Calculated properties

1. Rh(OAc)⁺ + OAc⁻ channel in the electron-impact ion-pair dissociation of gas-phase Rh(OAc)2: B2GP-PLYP-D3(BJ)//ωB97X-D3(BJ) (remark: not checked against measurements) thermochemical threshold Eth(0 K) 8.72 eV
2. loss of I⁻ from SiClI on gas-phase electron attachment to leave neutral SiCl: CCSD(T)//ωB97X-D3(BJ) (remark: not checked against measurements) thermochemical threshold Eth(0 K) -0.08 eV
3. loss of H⁻ from LuH3 on gas-phase electron attachment to leave neutral LuH2: B2GP-PLYP-D3(BJ)//ωB97X-D3(BJ) (remark: not checked against measurements) thermochemical threshold Eth(0 K) 2.44 eV
4. dissociative electron ionisation of an isolated SnH2Cl molecule giving neutral SnHCl, H⁺ and 2 outgoing electrons: ωB97M-V//ωB97X-D3(BJ) (remark: not checked against measurements) thermochemical threshold Eth(0 K) 15.05 eV
5. gas-phase dissociative ionization e⁻ + Ru(allyl)Cl(CO) → Ru(allyl)(CO) + Cl⁺ + 2 e⁻: PBE0-D3(BJ)//ωB97X-D3(BJ) (remark: not checked against measurements) thermochemical threshold Eth(0 K) 16.94 eV
6. gas-phase ion-pair formation e⁻ + CH2=CHCN → C2H3⁺ + CN⁻ + e⁻, parent molecule: acrylonitrile: PBE0-D3(BJ)//ωB97X-D3(BJ) (remark: not checked against measurements) thermochemical threshold Eth(0 K) 10.60 eV
7. loss of O⁻ from PtO(OH) on gas-phase electron attachment to leave neutral Pt(OH): r2SCAN-D4//ωB97X-D3(BJ) (remark: not checked against measurements) thermochemical threshold Eth(0 K) 3.35 eV
8. gas-phase dissociative ionization e⁻ + CF3CHFCF3 → i-C3F7 + H⁺ + 2 e⁻, parent molecule: 1,1,1,2,3,3,3-heptafluoropropane: r2SCAN-D4//ωB97X-D3(BJ) thermochemical threshold Eth(0 K) 17.69 eV